First-principles data

1. tetragonal AgAlGa2Gd in I-4m2: HSE06 theoretical electronic band gap 0.00 eV